Computed values

With optB88-vdW, we obtain for monoclinic Hf$_{2}$ZrS$_{6}$ [No. 8] (remark: doubtful: it includes the strain energy of another functional's geometry) a ΔH$_{f}$ of -1.7 eV per atom.

Calculations on CaNi3Al2 [P6/mmm] with RPA@r2SCAN yield a ΔH$_{f}$ of -0.4 eV per atom.

Calculations on orthorhombic Zr$_{4}$AgCu [No. 65] with DFT-PBEsol yield a ΔH$_{f}$ of -0.1 eV per atom.

With SCAN+rVV10, we obtain for KNaCdTe2 [I-4m2] a ΔH$_{f}$ of -0.9 eV per atom.